MgTiRhIn in F-43m
functional: LDA
theoretical band gap: 0.60 eV

BaY2O4 in Cmcm
functional: PET-MAD-S 1.6 (machine-learned potential)
G$_H$: 58.99 GPa
Young's modulus E in the Hill approximation: 151.1 GPa
Poisson's ratio ν$_H$ in the Hill approximation: 0.281
polycrystalline longitudinal sound velocity: 5.841 km s⁻¹
v$_t$ (polycrystal): 3.226 km s⁻¹
elastic Debye temperature θ$_D$: 425.9 K
measured: BaY2O4 (orthorhombic, Pnma): Young's modulus = 108 GPa

Y2MnRe3Al4C2 in Fmmm, on the lattice of Y2MnFe3Al4C2
functional: rMS-RPBEl
DOS within ~0.4 eV of E$_F$: 0.449 states/eV per atom
spin polarization around the Fermi energy: 0.90 %
maximum site-projected spin moment: 1.408 μ_B

tetragonal Co$_5$SbTe$_2$ in I4/mmm
functional: LDA
DOS within ~0.2 eV of E$_F$: 1.528 states/eV per atom

trigonal Sn$_2$AgAuPd in P3m1
functional: HSE
DOS within ~0.2 eV of E$_F$: 0.265 states/eV per atom

CaCu2SeS in C2/m
functional: r2SCAN-L
hole conductivity effective mass (directional harmonic mean): 0.406 m_0

Ba2SrTeO6 in R-3
functional: r²SCAN
remark: doubtful: it includes the strain energy of another functional's geometry
enthalpy of formation: -2.62 eV per atom

monoclinic Al$_2$CaBa$_2$As$_4$ in C2/m
functional: AM05
remark: doubtful: it includes the strain energy of another functional's geometry
enthalpy of formation: -0.93 eV per atom